HSE06 + spin-orbit coupling run on monoclinic BiIrP (space group P2₁/c), holes in the valence band finished: Seebeck coefficient at 300 K and a carrier concentration of 1e+18 cm⁻³ = 522 μV K⁻¹, Seebeck coefficient at 300 K and a carrier concentration of 1e+19 cm⁻³ = 327 μV K⁻¹, Seebeck coefficient at 300 K and a carrier concentration of 1e+20 cm⁻³ = 147 μV K⁻¹, Seebeck coefficient at 300 K and a carrier concentration of 1e+21 cm⁻³ = 32 μV K⁻¹
r2SCAN run on tetragonal Ga₂Ti (space group I4₁/amd) finished: Drude plasma frequency in the a direction = 3.7 eV, plasma energy along the c axis = 2.9 eV
HSE06 run on BaLaAuSe3 (space group Cmcm) finished: ε_∞ = 6.84, optical refractive index = 2.62, birefringence Δn = 0.161, reflectivity below the band gap = 0.200, electronic polarizability α_e = 26.7 Å³ per formula unit
r2SCAN run on orthorhombic In₂BiSbO₈ (space group Cmmm), 600 K finished: lattice contribution to the thermal conductivity = 8.4 W m⁻¹ K⁻¹, isotope-pure lattice thermal conductivity (LTC) = 8.4 W m⁻¹ K⁻¹, lattice thermal conductivity at a grain size of 100 nm = 6.0 W m⁻¹ K⁻¹, phonon thermal diffusivity D_ph = 2.8 mm²/s, isochoric heat capacity per unit volume = 3.00 MJ/(m³ K), C_v-weighted anharmonic phonon linewidth as % of frequency = 2.6
r2SCAN+U run on ramsdellite MnO₂ finished: formation energy = -1.83 eV per atom [lab value: formation enthalpy = -1.797 eV/atom (orthorhombic, 298 K)]
r2SCAN run on Ag2AuAlF6 (space group C2/m) finished: Ag root mean square displacement (1D RMSD) at 298 K = 0.128 Å, Au root mean square displacement (1D RMSD) at 298 K = 0.116 Å, Al root mean square displacement (1D RMSD) at 298 K = 0.101 Å, F root mean square displacement (1D RMSD) at 298 K = 0.144 Å
r2SCAN + spin-orbit coupling run on orthorhombic ZnCd₂S₃ (space group Imm2), free carriers (electrons) finished: Seebeck coefficient at 300 K and a carrier concentration of 1e+18 cm⁻³ = -268 μV K⁻¹, Seebeck coefficient at 300 K and a carrier concentration of 1e+19 cm⁻³ = -103 μV K⁻¹, Seebeck coefficient at 300 K and a carrier concentration of 1e+20 cm⁻³ = -28 μV K⁻¹
r2SCAN run on cubic antiperovskite BiCa₃N, 600 K finished: lattice contribution to the thermal conductivity = 2.5 W m⁻¹ K⁻¹, isotope-pure lattice thermal conductivity (LTC) = 2.6 W m⁻¹ K⁻¹, lattice thermal conductivity at a grain size of 100 nm = 2.1 W m⁻¹ K⁻¹, phonon thermal diffusivity D_ph = 1.5 mm²/s, isochoric heat capacity per unit volume = 1.74 MJ/(m³ K), C_v-weighted anharmonic phonon linewidth as % of frequency = 4.7